- bare Mo(110) versus amorphous Si3N4 with 4.3 F and 4.3 NH per nm², initial uptake of MoCl5 after the inhibitor aniline (100 Pa; a full layer wherever it stays), precursor supplied at 10 Pa: transition-state theory on r²SCAN+rVV10 (no better than guessing on published processes) (remark: this method missed its lab check on sticking probabilities; first steps on ideal surfaces, not a film's selectivity; one patch of a glass that a learned potential made; the limits are for a further step that takes 1 s or no time; the slab has a lower form; this approach missed its lab check on selectivity) lower limit of log10 of the uptake rate on Mo(110) over that on fluorinated Si3N4 (250 °C) 0.5, lower limit of log10 of the uptake rate on Mo(110) over that on fluorinated Si3N4 (400 °C) -0.5, lower limit of log10 of the uptake rate on Mo(110) over that on fluorinated Si3N4 (550 °C) -0.5, upper limit of log10 of the uptake rate on Mo(110) over that on fluorinated Si3N4 (250 °C) 3.7, upper limit of log10 of the uptake rate on Mo(110) over that on fluorinated Si3N4 (400 °C) 3.8, upper limit of log10 of the uptake rate on Mo(110) over that on fluorinated Si3N4 (550 °C) 3.9